Calculated properties

According to LAK ΔSCF on r2SCAN geometries, a Hf atom (bonded to 5 O at 1.97 to 2.29 Å and 1 F at 2.10 Å; bonded to the added F; 3.0 Å into the monoclinic HfO2(010) from the electrode's outer plane) at interstitial F (2.6 Å into the monoclinic HfO2(010) from the electrode's outer plane) in a stack of TiN(001)/m-HfO2(010)/TiN(001) (+3.7 O/nm²) (remark: atoms' shifts narrowly missed their lab check; one small model of the interface; includes a wider rearrangement of the stack; the oxide's binding energies are probably too high) has a Hf 4f binding energy relative to gas-phase HfF4 (solid referenced to the Fermi level, gas to the vacuum level) of -8.21 eV.
According to r2SCAN ΔSCF, a Hf atom (bonded to 7 O at 2.02 to 2.49 Å; 2.4 Å from the defect's centre; 3.0 Å into the amorphous HfO2 from the electrode's outer plane) at an O vacancy (2.0 Å into the amorphous HfO2 from the electrode's outer plane) in a stack of sandwich of non-crystalline HfO2 between TaN(001) slabs (oxygen content raised by 4.8 atoms per nm²) (remark: atoms' shifts narrowly missed their lab check; one small model of the interface; the stack has a lower, rebuilt form; includes a wider rearrangement of the stack; atoms move off their sites; a lower structure may be missing; a final state screened by an electron from the metal, up to 1 eV under the poorly screened one; the oxide's binding energies are probably too high) has a Hf 4f binding energy relative to gas-phase HfF4 (solid referenced to the Fermi level, gas to the vacuum level) of -8.19 eV.
According to r2SCAN ΔSCF, a Hf atom (bonded to 1 C at 2.00 Å and 5 O at 2.11 to 2.36 Å; bonded to the added C; 3.6 Å into the amorphous HfO2 from the electrode's outer plane) at C on O's site (2.1 Å into the amorphous HfO2 from the electrode's outer plane) in a stack of TiN(001)/a-HfO2/a-SiO2/TiN(001) with 1.7 nm⁻² of excess O (remark: atoms' shifts narrowly missed their lab check; one small model of the interface; includes a wider rearrangement of the stack; the oxide's binding energies are probably too high) has a Hf 4f binding energy relative to gas-phase HfF4 (solid referenced to the Fermi level, gas to the vacuum level) of -9.11 eV.
At the PBEsol ΔSCF on r2SCAN geometries level, a Hf atom (bonded to 5 O at 2.06 to 2.45 Å and 1 C at 2.20 Å; 2.3 Å into the monoclinic HfO2(001) from the electrode's outer plane) in a stack of monoclinic HfO2(001) between TaC(001) electrodes (remark: atoms' shifts narrowly missed their lab check; one small model of the interface; a final state screened by an electron from the metal, up to 1 eV under the poorly screened one; the oxide's binding energies are probably too high) shows a Hf 4f binding energy relative to gas-phase HfF4 (solid referenced to the Fermi level, gas to the vacuum level) of -8.81 eV.
At the LAK ΔSCF on r2SCAN geometries level, a Hf atom (bonded to 5 O at 2.06 to 2.25 Å and 2 Pt at 2.72 to 3.27 Å; 2.5 Å into the monoclinic HfO2(010) from the electrode's outer plane) in a stack of monoclinic HfO2(010) between Pt(111) electrodes (remark: atoms' shifts narrowly missed their lab check; one small model of the interface; the oxide's binding energies are probably too high) shows a Hf 4f binding energy relative to gas-phase HfF4 (solid referenced to the Fermi level, gas to the vacuum level) of -8.94 eV.
At the r2SCAN ΔSCF level, a Hf atom (bonded to 6 O at 2.01 to 2.15 Å; 3.1 Å into the orthorhombic Hf0.5Zr0.5O2 from the electrode's outer plane that the polarization points away from) in a stack of orthorhombic Hf0.5Zr0.5O2 between W(001) electrodes with 6.0 more O per nm² (remark: atoms' shifts narrowly missed their lab check; one small model of the interface; the stack has a lower, rebuilt form; the oxide's binding energies are probably too high) shows a Hf 4f binding energy relative to gas-phase HfF4 (solid referenced to the Fermi level, gas to the vacuum level) of -8.59 eV.
According to PBEsol ΔSCF on r2SCAN geometries, a Hf atom (bonded to 5 O at 1.98 to 2.40 Å; 2.5 Å into the monoclinic HfO2(010) from the electrode's outer plane) in a stack of monoclinic HfO2(010) between Mo(110) electrodes (remark: atoms' shifts narrowly missed their lab check; one small model of the interface; a final state screened by an electron from the metal, up to 1 eV under the poorly screened one; the oxide's binding energies are probably too high) has a Hf 4f binding energy relative to gas-phase HfF4 (solid referenced to the Fermi level, gas to the vacuum level) of -8.95 eV.
According to r2SCAN ΔSCF, a Hf atom (bonded to 4 O at 1.98 to 2.29 Å, 1 Al at 2.91 Å and 1 Ti at 3.27 Å; 2.6 Å into the monoclinic HfO2(001) from the electrode's outer plane) in a stack of monoclinic HfO2(001) between Ti3AlC(001) electrodes (remark: atoms' shifts narrowly missed their lab check; one small model of the interface; the stack's own moments are left out; a final state screened by an electron from the metal, up to 1 eV under the poorly screened one; the oxide's binding energies are probably too high) has a Hf 4f binding energy relative to gas-phase HfF4 (solid referenced to the Fermi level, gas to the vacuum level) of -9.02 eV.